DFT results

Within WC, cuprite (Cu2O) is found to have an electron effective mass of 0.86 electron masses. Measurements on it find an electron mass of 0.99 m_e (cuprite, polaron mass, uncorrected).
ordered Ga0.5Al0.5As0.5Sb0.5 (P3m1, no. 156) ((0001) plane strained biaxially by +1.6%) was studied in PET-OMat-S (machine-learned potential) (remark: without LO-TO splitting), where its highest zone-center phonon equals 297 cm⁻¹.
Within r²SCAN+D3(BJ), a nanosheet of GaTlSe2 (remark: doubtful) is found to have an electron affinity of 4.18 eV.
L12 Pd3Ni (constrained to the Al3Ni lattice) was studied in DFT (PBE) (remark: doubtful), where its mean Fermi velocity equals 2.547 10⁵ m/s.
senarmontite (Sb2O3) was studied in DFT (LDA), where its hole mass (harmonic mean over directions) equals 1.978 m_e.
CsGeI3 (P4/mbm, no. 127) was studied in LAK, where its hole mass (harmonic mean over directions) equals 0.049 m_e.
Within HSE06@PBE, CO2 (R32, no. 155) is found to have a theoretical smallest direct gap of 8.447 eV.
Within GW (G0W0 from PBEsol), MgPbI4 (R-3m, no. 166) is found to have a theoretical smallest direct gap of 2.550 eV.